Calculated properties

When Zr3Se5Te (R3) (-1.5% biaxial strain in the (0001) plane) is calculated with HSE03, the theoretical energy gap is 0.39 eV.